* MoNiGe2 in P4mm: DFT-r2SCAN basal-plane ρλ 8.045 10⁻¹⁶ Ω m², ρ × λ parallel to the c axis 34.24 10⁻¹⁶ Ω m²
* Zn4VTi in P4/mmm: DFT-PBEsol basal-plane ρλ 8.527 10⁻¹⁶ Ω m², ρ × λ parallel to the c axis 18.09 10⁻¹⁶ Ω m², Poisson's ratio ν_H in the Hill approximation 0.292, longitudinal acoustic velocity (polycrystalline average) 5.365 km s⁻¹, transverse acoustic velocity v_T in polycrystalline form 2.908 km s⁻¹, Debye temperature (elastic) 402.9 K